orthorhombic Sr$_3$Au$_4$Si$_4$ [No. 71] | r2SCAN meta-GGA | mass density: 7.89 g/cm^3 | energy above the lowest-energy combination of other phases: 21 meV atom⁻¹ | energy of cohesion: 4.06 eV atom⁻¹ | N(E$_F$): 0.43 per eV per atom
rhombohedral Sc$_5$C [No. 166] | r2SCAN meta-GGA | mass density: 3.02 g/cm^3 | energy above the lowest-energy combination of other phases: 38 meV atom⁻¹ | energy of cohesion: 4.88 eV atom⁻¹ | N(E$_F$): 0.72 per eV per atom
orthorhombic Tm$_2$Ni$_2$In [No. 65] | r2SCAN meta-GGA | mass density: 9.80 g/cm^3 | energy above the lowest-energy combination of other phases: -35 meV atom⁻¹ | N(E$_F$): 0.49 per eV per atom
monoclinic Ta$_5$Mo$_4$Mn [No. 12] | r2SCAN meta-GGA | mass density: 13.60 g/cm^3 | energy above the lowest-energy combination of other phases: 29 meV atom⁻¹ | energy of cohesion: 6.71 eV atom⁻¹ | N(E$_F$): 0.54 per eV per atom
orthorhombic Hf$_5$Co$_2$Te$_2$ [No. 63] | r²SCAN+rVV10 | mass density: 11.72 g/cm^3 | energy above the lowest-energy combination of other phases: 38 meV atom⁻¹ | energy of cohesion: 5.92 eV atom⁻¹ | N(E$_F$): 0.55 per eV per atom
CaMo2O4 [Fd-3m] | r²SCAN+U | mass density: 5.15 g/cm^3 | energy above the lowest-energy combination of other phases: 34 meV atom⁻¹
tetragonal ordered Cd$_{0.5}$Zn$_{0.5}$GeP$_2$ [No. 82] | r2SCAN meta-GGA | mass density: 4.38 g/cm^3 | energy above the lowest-energy combination of other phases: 12 meV atom⁻¹ | energy of cohesion: 3.20 eV atom⁻¹
HgCd4Ga2Se8 [P2] | r²SCAN+rVV10 | mass density: 5.79 g/cm^3 | energy above the lowest-energy combination of other phases: 28 meV atom⁻¹ | energy of cohesion: 2.89 eV atom⁻¹